First-principles data

dissociative ionization of gaseous TeH(SiH3) to TeH⁺ + SiH3 + 2e⁻ by electron impact was studied in r²SCAN-D4//ωB97X-D3(BJ) (remark: not checked against measurements), where its thermochemical threshold energy at 0 K equals 11.58 eV.
gaseous Mn(MeCp)(CO)3 (name: tricarbonyl(methylcyclopentadienyl)manganese) was studied in ωB97M-V without VV10//ωB97X-D3(BJ) (remark: not checked against measurements), where its mean static electronic polarizability equals 19.7 Å³.
Within r²SCAN ΔSCF on r²SCAN+rVV10 geometries, a surface Al atom (bonded to 6 Ru and 3 Al, and to Ti of the adsorbate; level with the adsorbate-free surface's top heavy atom) beside intact adsorbed Ti(NMe2)4 on clean (110)-oriented RuAl surface (coverage 1.00 per nm²) (remark: its lab check passed, but had no case like this) is found to have a core-level Al 2p3/2 binding-energy shift (relative to the substrate's own line) of 0.31 eV, an initial-state part of the Al 2p3/2 shift (relative to the substrate's own line) of 0.49 eV and a final-state (screening) part of the Al 2p3/2 shift (relative to the substrate's own line) of -0.18 eV.
The reaction [C4H9O3P]H* + RuCp2 → [C4H9O3P]Ru(C5H5)* + CpH (RuCp2 = bis(cyclopentadienyl)ruthenium) at a full inhibitor layer of butylphosphonic acid (bound by BuPO3H2 + OH* → PC4H10O3* + H2O; 0.7 per nm²) on SiOCH model surface of methylated a-SiO2 (2.8 Si-CH3/nm², 1.4 OH/nm²) (1.45 nm² cell, gas at 10 Pa) was studied in transition-state theory on optB88-vdW//r²SCAN+rVV10 (remark: not checked against measurements; one patch of a glass that a learned potential made; the slab may have a lower form; with estimated vibrations), where its log10 of the net rate per site in s⁻¹, ignoring competing reactions (150 °C) equals -13.5, its log10 of the net rate per site in s⁻¹, ignoring competing reactions (250 °C) equals -11.0 and its log10 of the net rate per site in s⁻¹, ignoring competing reactions (350 °C) equals -9.2.
NiAs-type RhTe (r2SCAN structure) was studied in PBEsol + Boltzmann transport with a constant mean free path (remark: the same calculation in r2SCAN missed its lab check; the mean Hall coefficient's sign depends on the scattering that is assumed), where its ordinary weak-field Hall coefficient at 295 K (negative if electron-like) (field along a) equals -0.148 ×10⁻¹⁰ m³/C, its ordinary weak-field Hall coefficient at 295 K (negative if electron-like) (field along c) equals -0.905 ×10⁻¹⁰ m³/C and its ordinary weak-field Hall coefficient at 295 K (negative if electron-like) (averaged over directions) equals -0.400 ×10⁻¹⁰ m³/C.
the gas-phase reaction cyclo[CH2CH2CH2CH2CH2CH2] → cyclo[CH2CH2CH2CH2CHCH] + H2 was studied in transition-state theory on PBE0-D3(BJ)//ωB97M-V with Lindemann falloff (remark: the same calculation in ωB97M-V missed its lab check on main-group rates), where its log10 of the rate constant in s⁻¹ (300 °C, in 100 Pa of N2) equals -30.3.
Within r²SCAN+rVV10, t-phase ZrO2 (space group P42/nmc) with 6.25 cation% Gd and 6.25 cation% Nb (stress-free, one quasi-random Zr28Gd2Nb2O64 cell) (remark: not checked against measurements) is found to have a mean optical permittivity of 5.12.
Within DFT-HSE06, a calcium atom occupying an indium lattice site (CaIn) in cubic In2O3 (in its lowest form at each charge) (remark: not checked against measurements) is found to have a relaxation volume (charge -1, Fermi level at the valence band top) of 5.6 Å³, a relaxation volume (charge -1, Fermi level at the conduction band bottom) of -0.3 Å³, a slope of the formation energy with tensile biaxial strain in the (001) plane (charge -1, Fermi level at the valence band top) of -62 meV/%, a slope of the formation energy with tensile strain under uniaxial stress along [110] (charge -1, Fermi level at the valence band top, minimum over orientations) of -27 meV/% and a slope of the formation energy with tensile strain under uniaxial stress along [110] (charge -1, Fermi level at the valence band top, maximum over orientations) of -15 meV/%.
Within LAK on r²SCAN geometries, an O atom (bonded to 1 In and 3 Zn; 3.05 Å from the defect) at an O vacancy (charge +2; the missing O was bonded to 1 In and 3 Zn; nearest metals Zn at 1.9 Å, In at 2.6 Å, Zn at 2.7 Å, Zn at 2.7 Å and Zn at 3.1 Å) in amorphous In-Zn-O with In:Zn = 1:3 (remark: such values missed their lab check; a learned potential made the glass) is found to have a quadrupole coupling C_Q of ¹⁷O of -2.13 MHz.
Within r²SCAN + a Boltzmann size-effect model, hexagonal LaCu2 in P6/mmm, no. 191 ((11-20) top surface, current along [0001], single crystal with fully diffuse surfaces) (remark: not checked against measurements; its bulk resistivity comes from a calculation that missed its lab check) is found to have a square-wire resistivity at 295 K (5 nm wide) of 48.5 μΩ cm, a square-wire resistivity at 295 K (10 nm wide) of 38.1 μΩ cm and a square-wire resistivity at 295 K (20 nm wide) of 32.5 μΩ cm.
Within r²SCAN with a full core hole, an O atom (neighbours Ga at 1.89 Å (which has 3 O), Zn at 1.98 Å (4 O), Zn at 2.07 Å (4 O), In at 2.27 Å (6 O); 2.43 Å from the defect) at an O vacancy (charge 0; the missing O was bonded to 2 Ga and 1 Zn; nearest metals Ga at 1.4 Å, Ga at 1.4 Å, Zn at 2.1 Å, In at 3.1 Å and Zn at 3.2 Å) in a-In–Ga–Zn–O with cation ratio In:Ga:Zn = 1:1:2 (remark: such values missed their lab check; a learned potential made the glass) is found to have a shift of the onset of the O K-edge absorption (relative to the same atom without the defect) of 0.46 eV and a shift of the centroid of the O K-edge absorption (relative to the same atom without the defect) of -0.38 eV.
Mo(CO)6 adsorbed on a full inhibitor layer of isopropanol (bound by iPrOH + OH* → C3H7O* + H2O; 3.6 per nm²), less one molecule per cell, on a-Al2O3 with an OH site density of 7.2 sites/nm² (1.11 nm² cell, gas at 10 Pa) was studied in transition-state theory on rev-vdW-DF2//r²SCAN+rVV10 (remark: not checked against measurements; one patch of a glass that a learned potential made; the slab has a lower form; with estimated vibrations), where its log10 of the equilibrium fractional coverage by the intact molecule, ignoring reactions (250 °C) equals -8.6.